PBEsol on HSE06 geometries predicts that a defect pair of hafnium on the silicon site and hafnium on the silicon site (Hf<sub>Si</sub>–Hf<sub>Si</sub>) in beta-trisilicon tetranitride (charge -1, spin 1/2, about C1 symmetry, nucleus: Si with 4 N at 1.68 to 1.74 Å, 3.24 Å from the atom with the most spin) has a net spin on the atom (in its Voronoi cell) of 0.002 electrons.
HSE06 hybrid DFT gives a vacant silicon site (Va<sub>Si</sub>) in HfSiO<sub>4</sub> (hafnium(IV) silicate) (I4<sub>1</sub>/amd) (charge +2, spin 2, about Cs symmetry, nucleus: Si with 5 O at 1.65 to 1.86 Å, part of the defect, 3.28 Å from the atom with the most spin) (remark: a lower, rearranged state exists; the state is in doubt) a net spin on the atom (in its Voronoi cell) of -0.025 electrons, a net s spin on the atom (in its PAW sphere) of -0.005 electrons, a net p spin on the atom (in its PAW sphere) of -0.014 electrons and a net d spin on the atom (in its PAW sphere) of -0.007 electrons.
DD-PBE0 on HSE06 geometries predicts that a defect pair of zirconium on the aluminum site and a vacant nitrogen site (Zr<sub>Al</sub>–Va<sub>N</sub>) in AlN (aluminium nitride) (charge -1, spin 1/2, about Cs symmetry, nucleus: Zr with 4 N at 2.12 to 2.86 Å, part of the defect and with the most spin) has a net spin on the atom (in its Voronoi cell) of 0.353 electrons.
r2SCAN on HSE06 geometries predicts that cobalt on the titanium site (Co<sub>Ti</sub>) in anatase titanium(IV) oxide (charge +1, spin 1, about Cs symmetry, nucleus: Ti with 6 O at 1.94 to 2.00 Å, 3.01 Å from the atom with the most spin) (remark: a lower, rearranged state exists) has a net spin on the atom (in its Voronoi cell) of 0.001 electrons.
r2SCAN on HSE06 geometries gives a defect pair of carbon on the oxygen site and tin on the hafnium site (C<sub>O</sub>–Sn<sub>Hf</sub>) in baddeleyite-type hafnium(IV) oxide (charge +1, spin 1/2, on the O site with 3 Hf at a mean 2.08 Å, about C1 symmetry, nucleus: C with 1 O at 1.41 Å, 1 Sn at 2.14 Å and 2 Hf at 2.31 to 2.33 Å, part of the defect and with the most spin) (remark: this charge is never the stable one) a net spin on the atom (in its Voronoi cell) of 0.683 electrons.
HSE06 hybrid DFT gives a defect pair of aluminum on the yttrium site and a vacant oxygen site (Al<sub>Y</sub>–Va<sub>O</sub>) in cubic yttrium sesquioxide (charge +1, spin 1/2, on the Y site with 6 O at a mean 2.28 Å, about C1 symmetry, nucleus: Y with 5 O at 2.20 to 2.34 Å, 4.1 Å from the atom with the most spin) a net spin on the atom (in its Voronoi cell) of 0.218 electrons, a net s spin on the atom (in its PAW sphere) of 0.015 electrons, a net p spin on the atom (in its PAW sphere) of 0.037 electrons, a net d spin on the atom (in its PAW sphere) of 0.061 electrons and a net f spin on the atom (in its PAW sphere) of 0.002 electrons.
HSE06 hybrid DFT gives a defect pair of carbon on the oxygen site and tungsten on the hafnium site (C<sub>O</sub>–W<sub>Hf</sub>) in ordered Hf<sub>0.5</sub>Zr<sub>0.5</sub>O<sub>2</sub> (Pc) (polar orthorhombic phase, Hf and Zr in alternate (001) planes, charge +1, spin 1/2, on the O site with 2 Hf and 1 Zr at a mean 2.11 Å, about C1 symmetry, nucleus: Hf with 6 O at 2.03 to 2.23 Å and 1 C at 2.36 Å, 2.36 Å from the atom with the most spin) (remark: this charge is never the stable one) a net spin on the atom (in its Voronoi cell) of -0.004 electrons and a net d spin on the atom (in its PAW sphere) of -0.004 electrons.
PBEsol on HSE06 geometries predicts that technetium on the silicon site (Tc<sub>Si</sub>) in alpha-quartz silicon(IV) oxide (charge -1, spin 2, about C2 symmetry, nucleus: Tc with 4 O at 1.93 to 1.97 Å, part of the defect and with the most spin) has a net spin on the atom (in its Voronoi cell) of 3.113 electrons.
DD-PBE0 on HSE06 geometries predicts that a defect pair of lanthanum on the zirconium site and tantalum on the zirconium site (La<sub>Zr</sub>–Ta<sub>Zr</sub>) in monoclinic zirconium(IV) oxide (P2<sub>1</sub>/c) (charge +1, spin 1/2, about C1 symmetry, nucleus: Zr with 7 O at 2.01 to 2.38 Å, 2.22 Å from the atom with the most spin) (remark: a lower, rearranged state exists) has a net spin on the atom (in its Voronoi cell) of 0.000 electrons.
r2SCAN on HSE06 geometries predicts that a defect pair of zinc on the tin site and a hydrogen interstitial defect (Zn<sub>Sn</sub>–H<sub>i</sub>) in rutile tin(IV) oxide (P4<sub>2</sub>/mnm) (charge 0, spin 1/2, about C1 symmetry, nucleus: Sn with 6 O at 2.05 to 2.08 Å, 4.85 Å from the atom with the most spin) has a net spin on the atom (in its Voronoi cell) of 0.000 electrons.
HSE06 hybrid DFT predicts that Mg on Si's site in 3C-SiC (F-43m) (3C polytype, charge -1, spin 1/2, about C3v symmetry, nucleus: Si with 4 C at 1.88 to 1.89 Å, 4.59 Å from the atom with the most spin, mean of 3 alike) has a net spin on the atom (in its Voronoi cell) of 0.006 electrons, a net p spin on the atom (in its PAW sphere) of 0.003 electrons and a net d spin on the atom (in its PAW sphere) of 0.001 electrons.
r2SCAN on HSE06 geometries predicts that a ruthenium substitutional (Ru<sub>C</sub>) in diamond (carbon) (charge -1, spin 1/2, about C3v symmetry, nucleus: C with 3 C at 1.49 to 1.51 Å and 1 Ru at 1.83 Å, 1.83 Å from the atom with the most spin, mean of 3 alike) has a net spin on the atom (in its Voronoi cell) of 0.027 electrons.
r2SCAN on HSE06 geometries predicts that a defect pair of a bismuth substitutional and a zinc substitutional (Bi<sub>Si</sub>–Zn<sub>Si</sub>) in Si (elemental silicon) (charge 0, spin 1/2, about Cs symmetry, nucleus: Si with 1 Zn at 2.33 Å and 3 Si at 2.33 to 2.35 Å, 4.03 Å from the atom with the most spin, mean of 2 alike) (remark: probably depends on the cell's size) has a net spin on the atom (in its Voronoi cell) of 0.036 electrons.
HSE06 hybrid DFT predicts that scandium on the lanthanum site (Sc<sub>La</sub>) in hexagonal lanthanum sesquioxide (charge -1, spin 1/2, about Cs symmetry, nucleus: La with 7 O at 2.39 to 2.84 Å, 3.75 Å from the atom with the most spin, mean of 2 alike) (remark: the cell is far too small for this state) has a net spin on the atom (in its Voronoi cell) of 0.092 electrons, a net s spin on the atom (in its PAW sphere) of 0.001 electrons, a net p spin on the atom (in its PAW sphere) of 0.004 electrons, a net d spin on the atom (in its PAW sphere) of 0.037 electrons and a net f spin on the atom (in its PAW sphere) of 0.009 electrons.
r2SCAN on HSE06 geometries gives a defect pair of silicon on the germanium site and yttrium on the germanium site (Si<sub>Ge</sub>–Y<sub>Ge</sub>) in α-quartz germanium(IV) oxide (P3<sub>1</sub>21) (charge 0, spin 1/2, about C1 symmetry, nucleus: Si with 4 O at 1.58 to 1.64 Å, part of the defect, 3.66 Å from the atom with the most spin) (remark: a lower, rearranged state exists) a net spin on the atom (in its Voronoi cell) of 0.000 electrons.
DD-PBE0 on HSE06 geometries gives Cr on Si's site in Si2N2O (Cmc21) (charge -2, spin 2, about C1 symmetry, nucleus: Si with 1 O at 1.58 Å and 3 N at 1.74 to 1.75 Å, 2.98 Å from the atom with the most spin) a net spin on the atom (in its Voronoi cell) of 0.012 electrons.
HSE06 hybrid DFT predicts that B on Ga's site next to Ga on As's site in zinc-blende GaAs (F-43m) (charge +1, spin 1/2, about Cs symmetry, nucleus: Ga with 4 As at 2.45 to 2.47 Å, 6.24 Å from the atom with the most spin, mean of 2 alike) (remark: probably depends on the cell's size) has a net spin on the atom (in its Voronoi cell) of 0.018 electrons, a net s spin on the atom (in its PAW sphere) of 0.001 electrons, a net p spin on the atom (in its PAW sphere) of 0.013 electrons and a net d spin on the atom (in its PAW sphere) of 0.003 electrons.
r2SCAN on HSE06 geometries predicts that Cd on Ge's site in diamond-cubic Ge (Fd-3m) (at the measured lattice, charge 0, spin 1, about C3v symmetry, nucleus: Ge with 4 Ge at 2.45 to 2.46 Å, 3.94 Å from the atom with the most spin, mean of 6 alike) (remark: probably depends on the cell's size; sensitive to the k-mesh) has a net spin on the atom (in its Voronoi cell) of 0.032 electrons.
PBEsol on HSE06 geometries predicts that interstitial Ir in α-Al2O3 (R-3c) (charge -2, spin 1/2, about C1 symmetry, nucleus: Ir with 4 Al at 2.21 to 2.53 Å and 4 O at 2.28 to 2.51 Å, part of the defect and with the most spin) (remark: a lower, rearranged state exists) has a net spin on the atom (in its Voronoi cell) of 0.593 electrons.
r2SCAN on HSE06 geometries gives titanium on the gallium site (Ti<sub>Ga</sub>) in β-gallium sesquioxide (charge 0, spin 1/2, on the Ga site with 6 O at a mean 2.00 Å, about Cs symmetry, nucleus: Ti with 6 O at 1.96 to 2.14 Å, part of the defect and with the most spin) a net spin on the atom (in its Voronoi cell) of 0.870 electrons.
HSE06 hybrid DFT predicts that a defect pair of cadmium on the gallium site and oxygen on the phosphorus site (Cd<sub>Ga</sub>–O<sub>P</sub>) in GaP (gallium monophosphide) (charge -1, spin 1/2, about C3v symmetry, nucleus: Ga with 4 P at 2.36 to 2.37 Å, 7.9 Å from the atom with the most spin, mean of 6 alike) (remark: this charge is never the stable one; probably depends on the cell's size) has a net spin on the atom (in its Voronoi cell) of 0.005 electrons, a net s spin on the atom (in its PAW sphere) of 0.002 electrons and a net p spin on the atom (in its PAW sphere) of 0.002 electrons.
HSE06 hybrid DFT gives Ga on P's site in zinc-blende InP (F-43m) (charge -1, spin 1/2, about C1 symmetry, nucleus: Ga with 4 In at 2.52 to 2.68 Å, part of the defect and with the most spin) a net spin on the atom (in its Voronoi cell) of 0.305 electrons, a net s spin on the atom (in its PAW sphere) of 0.001 electrons, a net p spin on the atom (in its PAW sphere) of 0.221 electrons and a net d spin on the atom (in its PAW sphere) of 0.009 electrons.